DFT results

We ran optB88-vdW//r2SCAN+rVV10 on the reaction Ta(NtBu)(NMe2)3 → Ta(NMe2)3* + NtBu* (Ta(NtBu)(NMe2)3 = (tert-butylimido)tris(dimethylamido)tantalum) on clean Mo(110) (1.12 nm² periodic slab model) (remark: not checked against measurements) and found that its reaction energy with the products still adsorbed and the surface annealed, referenced to the separated reactants is -4.41 eV.
When *SiF3N(CH3)2 → *N(CH3)2 + *SiF3 on the Si-terminated (10-12) facet of NbSi2 is calculated with RPBE//rev-vdW-DF2 (remark: DFT didn't follow the whole path; the reactant is unbound in this method, so this means little), the activation barrier relative to the adsorbed reactant is 0.83 eV.
When a C atom (in C9H24HfN3; bonded to 3 H and N; one of 3 alike) of the adsorbed product of the step Hf(NEtMe)4 → Hf(NEtMe)3* + NEtMe* on bare α-Al2O3(0001) (coverage 0.73 per nm²) is calculated with PBEsol ΔSCF on r2SCAN+rVV10 geometries (remark: its lab check passed, but had no case like this; the product may have lower forms), the C 1s XPS binding energy referred to the vacuum level of the surface before adsorption and calibrated to a single measured peak is 290.38 eV.
When a Zn atom (bonded to 5 O; to 4 O without the defect; 3.34 Å from the defect) at an O vacancy (charge +2; the missing O was bonded to 2 In and 2 Zn; nearest metals In at 2.1 Å, Zn at 2.6 Å, Zn at 2.6 Å, In at 2.7 Å and Zn at 3.2 Å) in amorphous In-Zn oxide (In:Zn = 1:3) is calculated with HSE06 on r2SCAN geometries (remark: such values missed their lab check; a learned potential made the glass; includes a lasting rearrangement of the glass), the electric quadrupole interaction constant C_Q(⁶⁷Zn) is 30.7 MHz.
When a native nitrogen interstitial in AlN (aluminum nitride) (charge 0, spin 1/2, about Cs symmetry, nucleus: Al with 4 N at 1.84 to 1.87 Å, 1.84 Å from the atom with the most spin) is calculated with DFT-HSE06 (remark: the isotropic part lacks core polarization), the a_iso(²⁷Al) is -22.1 MHz and the ²⁷Al dipolar hyperfine coupling b (A_∥ = a_iso + 2b) is -0.68 MHz.
We ran ωB97X-D3(BJ) on an intermediate of the gas-phase ligand exchange Ni(CH2CHCH2)Cp + Al(CH3)3 → Ni(CH3)Cp + Al(CH2CHCH2)(CH3)2 (singlet state, old and new bonds both present) and found that its Ni–C separation for the bond that undergoes scission in the reaction is 2.04 Å, its Mayer bond order for the nickel–carbon bond that undergoes cleavage in the reaction is 1.17, its Al–C separation for the bond that undergoes scission in the reaction is 2.30 Å, its Mayer bond order for the aluminum–carbon bond that undergoes cleavage in the reaction is 0.34, its distance between the Ni and C atoms that become bonded in the reaction is 1.98 Å and its bond order (Mayer) of the Ni–C bond formed on going from reactants to products is 0.81.
We ran HSE06 on r2SCAN geometries on the metal with the most spin at an O vacancy (charge +1) in amorphous In-Zn oxide (In:Zn = 1:2) (remark: not checked against measurements; a learned potential made the glass; the isotropic part lacks core polarization; such forms are almost never the stable ones; most sites may ionize in a larger cell) and found that its isotropic ⁶⁷Zn hyperfine coupling (mean over 5 sites where that is Zn) is 184 MHz, its isotropic ⁶⁷Zn hyperfine coupling (lowest of 5 sites where that is Zn) is 113 MHz, its isotropic ⁶⁷Zn hyperfine coupling (highest of 5 sites where that is Zn) is 310 MHz and its scatter (1σ) of the isotropic ⁶⁷Zn hyperfine coupling (over 5 sites where that is Zn) is 80 MHz.
We ran r2SCAN+rVV10 on bis(ethylcyclopentadienyl)ruthenium adsorbed on a full inhibitor layer of benzotriazole (bound by benzotriazole + OH* → C6H4N3* + H2O; 2.1 per nm²), less one molecule per cell, on amorphous SiO2 surface bearing 4.1 OH groups per nm² (1.45 nm² periodic slab model) (remark: not checked against measurements; a better pose may have been missed; one patch of a glass that a learned potential made; the reference layer relaxed to a lower form; the slab has a lower form) and found that its molecular adsorption energy (negative if bound) is -0.88 eV.
We ran DFT-r2SCAN on wz-GaN with a cation-site Sc concentration of 8.33% ((0001) film, ε_xx = ε_yy = +1%, single SQS cell (Ga44Sc4N48)) (remark: not checked against measurements) and found that its open-circuit longitudinal sound velocity along the c axis is 7.70 km/s.
We ran r2SCAN+rVV10 on Sr in place of Al at the 180° domain wall on (11-20) in wurtzite AlN (the armchair inversion boundary, charge -1, one defect per 107 Å² of wall) and found that its shortest bond distance around Sr at the energetically preferred domain-wall site is 2.30 Å, its AIM charge of Sr (Bader partitioning) at its optimal site at the domain wall is 1.39 e, its shortest bond length of Sr in the energetically favored domain is 2.30 Å and its net Bader charge of Sr in the lower-energy domain is 1.39 e.
When Mo(CO)6(ads) on Si-terminated t-MoSi2(112) (Cl precoverage = 2.4 nm⁻²) (periodic surface cell of 1.65 square nanometres) is calculated with rev-vdW-DF2, the Mo–C bond distance in the adsorbate is 2.06 Å and the C–O bond distance in the adsorbate is 1.15 Å.
We ran r2SCAN+rVV10 with HSE06 band edges on an interstitial ruthenium atom in orthorhombic GeAsSe (space group #52) (remark: a lower state may be missing; such peaks were too low in GaN) and found that its peak emission energy E_em for electron capture at charge +1 (if radiative) is 1.13 eV.
When a Zn atom (bonded to 4 O; 2.42 Å from the defect) at interstitial H (charge -1; as a hydroxyl; nearest metals Zn at 2.4 Å, Ga at 2.6 Å, Ga at 2.7 Å, Zn at 3.0 Å and Ga at 3.0 Å) in In-Ga-Zn oxide (amorphous, 1:1:2 metal atomic ratio) is calculated with LAK on r2SCAN geometries (remark: such values missed their lab check; a learned potential made the glass; metals trap two of the electrons, and in HSE06 such forms are almost never as stable as charge +1), the electric quadrupole interaction constant C_Q(⁶⁷Zn) is 48.2 MHz.
We ran ωB97M-V/SMD//B3LYP-D4 on the second transition state in the aqueous cleavage of the Si-O bond of Si(CH(CH3)2)(OH)2-OSiH3 (a cluster model of a low-k film or a silane's monolayer) by water (helped by H3PO4) (3 further explicit waters, etchant at 1 mol/L, associative path; at this point: Si-O breaks and H transfer) and found that its Si-O WBO (bond to leaving group) is 0.32, its net atomic charge of the silicon centre from intrinsic atomic orbitals is 1.77 e and its IAO atomic charge on the departing O atom is -0.84 e.
When the reaction Si-O + HF → Si-F + H-O of one molecule with one Si-O bond in amorphous Si4O5N2 (at one 1.59 Å bond picked as typical, with the attacked Si bonded to 4 O, and the leaving O to 2 Si at an angle of 128° to the bond) is calculated with transition-state theory on r2SCAN+rVV10 (remark: not checked against measurements; a learned potential made the glass; may be several orders of magnitude too high; the attacked bond doesn't fully break; a higher saddle may lie on the way; no tunnelling or back reaction), the log₁₀ of the elementary-step rate constant in s⁻¹ once the molecule has reached the bond, at 25 °C is -12.9 and the base-10 logarithm of the per-bond reaction rate in s⁻¹ under equilibrium with the gas phase (p = 1 bar, T = 25 °C) is -13.3.
We ran HSE06 at r2SCAN's lattice on Sn on Si's site next to interstitial N in diamond cubic Si (space group Fd-3m) (charge +1, Cs symmetry) (remark: the structure may be metastable in r2SCAN) and found that its average N–Si bond length (3 bonds of the defect N, 64-site supercell, single k-point) is 1.735 Å.
We ran DFT-r2SCAN on one added water molecule (whole or as two hydroxyls) in amorphous In-Ga oxide (In:Ga = 1:5) (at a site beside a void where it rests at charge 0 as two hydroxyls, with O bonded to Ga at 1.89 Å, In at 2.20 Å, Ga at 2.26 Å, and O bonded to Ga at 1.93 Å, Ga at 1.94 Å, Fermi level at the conduction band minimum, against water vapour) (remark: a learned potential made the glass; not checked against measurements, and a related check on crystals missed; without dispersion; one site in one model) and found that its formation energy in charge state 0 is -1.16 eV.
When a zirconium substitutional on germanium in zinc-blende Ge0.5Si0.5 (ordered approximant, charge state 0, Zr in its relaxed off-site position) is calculated with DFT-HSE06 (remark: from a small supercell, whose images affect the defect strongly), the Zr–Si distance for the 3 nearest Si atoms among the neighbors of Zr and of its initial site is 2.54 Å, the Zr–Si stretching force constant for the 3 nearest Si atoms among the neighbors of Zr and of its initial site is 10.0 eV/Å², the 4th shortest Zr···Si contact distance among Si atoms adjacent to Zr or to its initial position is 2.87 Å and the Zr–Si stretching force constant for the 4th nearest Si among the neighbors of Zr and of its initial site is 3.4 eV/Å².
When the reaction N-H* + AsH3 → N-AsH2* + H2 on a-Si3N4 surface bearing 4.3 NH2 groups and 4.3 NH groups per nm² (1.16 nm² periodic slab model) is calculated with optB88-vdW//r2SCAN+rVV10 (remark: r2SCAN+rVV10 missed its lab check on barriers; its edge-sharing tetrahedra may be unusually reactive; one patch of a glass that a learned potential made; the saddle covers only part of the step; the slab has a lower form), the E_a from the adsorbed state is 2.20 eV and the TS energy relative to separated reactants is 1.80 eV.
When the gas-phase reaction Al(CH3)ClF → AlCl + CH3F is calculated with optB88-vdW//PBE0-D3(BJ) (remark: not checked against measurements), the heat of reaction, ΔH, at 298 K is 325.0 kJ mol⁻¹.
When free-standing GeO2 in the rutile structure (P42/mnm, (101) slab, thickness = 6 cation layers) (2×1 lateral supercell (A = 46 Å²), top and bottom surfaces each carrying 1 H2O) is calculated with r2SCAN+rVV10 (remark: not checked against measurements; sensitive to the arrangement of H; the k-mesh can miss a band edge), the electron affinity from the bulk CBM, averaged over both surfaces is 5.39 eV.
We ran harmonic transition-state theory on r2SCAN+rVV10//rev-vdW-DF2 on the reaction Co(Cp)* + H* → Co* + CpH* on Co(0001) (remark: the same calculation in rev-vdW-DF2 missed its lab check on barriers; only an estimate, as no saddle converged) and found that its log10 of the forward rate constant in s⁻¹ at 200 °C, per site at unit coverages is -2.5, its log10 of the forward rate constant in s⁻¹ at 300 °C, per site at unit coverages is 0.0, its log10 of the forward rate constant in s⁻¹ at 400 °C, per site at unit coverages is 1.8 and its log10 of the reverse rate coefficient in s⁻¹ per surface site at 300 °C, for unit coverages of the reacting species is 7.3.
When the P21/c monoclinic phase of ZrO2 with In dopants at 6.25% of cation sites and charge-neutralizing O vacancies at 1.56% of sites (Zr30In2O63 SQS supercell, one configuration, matched to the polar phase's (001) plane at +2% biaxial strain, own lowest-energy orientation) is calculated with r2SCAN+rVV10, the crystallographic density is 5.832 g/cm³ and the effective phonon frequency of the polar modes is 346 1/cm.
When an iron substitutional on silicon in sinoite (disilicon dinitride oxide) is calculated with DFT-r2SCAN (remark: this charge state isn't settled), the nearest-neighbour distance d_NN of Fe (neighbour: O), charge +1 is 1.69 Å and the magnitude of the Fe displacement from its lattice site for defect charge +1 is 0.06 Å.